Calculated properties

At the DFT-r2SCAN level, orthorhombic Al6Pd5Ni (Immm) (in the Fe6Pd5Ni lattice) shows a density of states within about 0.4 eV of the Fermi level of 0.368 states/eV per atom.